Simulation summary

DFT-r2SCAN gives LiTa3N4 in Pmma a magnetic moment of 0.00 μB per atom.